Simulation summary

crystal & space group & system & theory & remark & result & lab value \\
\hline
face-centered cubic lithium & - & - & DFT (r2SCAN) & - & density of states within about 0.2 eV of the Fermi level 0.458 states/eV per atom; mean Fermi velocity 8.784 10⁵ m/s; shear modulus (Hill average) 5.24 GPa; Young's modulus (Hill average) 13.87 GPa; elastic constant C11 15.27 GPa; elastic constant C12 11.86 GPa & Li (bcc, Im-3m): Young's modulus = 11.7 GPa; Li (phase not stated): shear modulus = 4.2 GPa (83 K, low reliability) \\
L1₁-ordered CuPt & - & - & DFT (PBEsol) & doubtful & density of states within about 0.2 eV of the Fermi level 0.424 states/eV per atom & - \\
AlBNP & R3m & - & DFT (r2SCAN) & - & density of states within about 0.2 eV of the Fermi level 0.147 states/eV per atom & - \\
zirconium titanium nitride Zr$_2$TiN$_3$ & P$\bar{3}$m1 & - & DFT (LDA) & - & density of states within about 0.2 eV of the Fermi level 0.341 states/eV per atom & - \\
lanthanum titanium indium oxide La$_2$TiInO$_6$ & P4/mmm & - & DFT (PBE) & doubtful & density of states within about 0.2 eV of the Fermi level 0.302 states/eV per atom & - \\
rock salt titanium carbide & - & - & DFT (PBE) & - & density of states within about 0.2 eV of the Fermi level 0.151 states/eV per atom; mean Fermi velocity 5.675 10⁵ m/s; shear modulus (Hill average) 178.3 GPa; Young's modulus (Hill average) 432.1 GPa; elastic constant C11 511.7 GPa; elastic constant C12 119.2 GPa & shear modulus = 186 GPa (single crystal, 298 K), Young's modulus = 470 GPa (fcc), C11 = 500 GPa (NaCl structure), C12 = 110 GPa (single crystal) \\
intermetallic PtMg$_2$ & Fm$\bar{3}$m & - & DFT (PBEsol) & - & density of states within about 0.2 eV of the Fermi level 0.288 states/eV per atom; mean Fermi velocity 9.984 10⁵ m/s; shear modulus (Hill average) 26.57 GPa; Young's modulus (Hill average) 71.39 GPa; elastic constant C11 119.8 GPa; elastic constant C12 54.17 GPa & - \\
bcc titanium & - & - & WC & - & density of states within about 0.2 eV of the Fermi level 2.168 states/eV per atom; mean Fermi velocity 3.103 10⁵ m/s & - \\
InSbSeTe2 & Imm2 & +2.4% biaxial strain in the (001) plane & LAK & - & density of states within about 0.2 eV of the Fermi level 0.412 states/eV per atom & - \\
Ge$_2$MgO$_5$Pb & P3m1 & at the lattice parameters of MgGe$_2$SnO$_5$ & optB88-vdW & - & density of states within about 0.2 eV of the Fermi level 0.159 states/eV per atom & - \\
In2Ga2SeTe3 & Pmm2 & +4.5% shear strain between [001] and [100] & DFT (r2SCAN) & - & density of states within about 0.2 eV of the Fermi level 0.395 states/eV per atom; energy relative to the unstrained cell 2.688 meV/atom; shear stress 0.499 GPa & - \\
CuLa$_2$P$_2$Se & P$\bar{6}$m2 & - & DFT (r2SCAN) & - & density of states within about 0.2 eV of the Fermi level 0.801 states/eV per atom & - \\
intermetallic MnFePtCo$_5$ & Pmmm & - & SCAN & - & density of states within about 0.2 eV of the Fermi level 0.557 states/eV per atom; spin polarisation near the Fermi level -45.01 %; largest spin moment on one atom 3.624 μB & - \\
intermetallic Ti$_2$RuCu & P2$_1$/m & - & DFT (r2SCAN) & - & density of states within about 0.2 eV of the Fermi level 0.836 states/eV per atom & - \\
LaPd3B & Pm-3m & at 8 GPa & DFT (r2SCAN) & - & density of states within about 0.2 eV of the Fermi level 0.818 states/eV per atom & - \\
orthorhombic osmium diboride & - & 8 GPa & WC & - & density of states within about 0.2 eV of the Fermi level 0.207 states/eV per atom & - \\
intermetallic ScZrVMn & Pmmm & [100]–[010] shear strain: +6.75% & PW91 & not the ground state & density of states within about 0.2 eV of the Fermi level 1.292 states/eV per atom; mean Fermi velocity 2.471 10⁵ m/s; spin polarisation near the Fermi level -32.74 %; largest spin moment on one atom 1.844 μB & - \\
ruthenium hafnium tantalum silicide Ru$_4$HfTaSi$_4$ & P4/mmm & at the lattice parameters of Ru$_4$HfZrSi$_4$ & DFT (PBEsol) & - & density of states within about 0.2 eV of the Fermi level 0.544 states/eV per atom & - \\
manganese iron boride MnFe$_3$B$_4$ & Pm & -1% (001) biaxial strain & DFT (PBE) & - & density of states within about 0.2 eV of the Fermi level 0.602 states/eV per atom; spin polarisation near the Fermi level -68.47 %; largest spin moment on one atom 1.667 μB & - \\
intermetallic Ag$_3$Ni$_2$In & P$\bar{6}$m2 & +1% (0001) biaxial strain & DFT (r2SCAN) & - & density of states within about 0.2 eV of the Fermi level 0.580 states/eV per atom; mean in-plane stress, positive in tension 1.565 GPa & - \\
LaYCu2Sb4 & P4mm & +2.4% uniaxial strain along [100], other dimensions held & DFT (PBEsol) & - & density of states within about 0.2 eV of the Fermi level 0.328 states/eV per atom; energy relative to the unstrained cell 5.114 meV/atom; uniaxial stress, positive in tension 2.867 GPa & - \\
Fe$_3$GeOS$_4$ & P$\bar{6}$m2 & +2.4% (0001) biaxial strain & DFT (PBEsol) & - & density of states within about 0.2 eV of the Fermi level 1.000 states/eV per atom; spin polarisation near the Fermi level -59.69 %; largest spin moment on one atom 3.248 μB & - \\
ordered CoPdSi$_{0.5}$Ge$_{0.5}$ & P3m1 & [0001] axis strained by -2.25%, remaining dimensions unchanged & DFT (LDA) & - & density of states within about 0.2 eV of the Fermi level 0.652 states/eV per atom & - \\
lead silicide PbSi & F$\bar{4}$3m & - & MS2 & doubtful & density of states within about 0.2 eV of the Fermi level 0.056 states/eV per atom & - \\